Calculated properties

crystal & symmetry & theory & volume [Å³ per atom] \\
\hline
Zn2C & Fm-3m & DFT (r2SCAN) & 11.5 \\
HfNbSe$_{2}$Te$_{2}$ & P3m1 & DFT-LDA & 23.9 \\